AgSr2F7 (space group No. 5) / r²SCAN / volume 16.8 Å3/atom
Nb2MnAl5 (space group P4/nmm), no spin / r²SCAN / volume 15.4 Å3/atom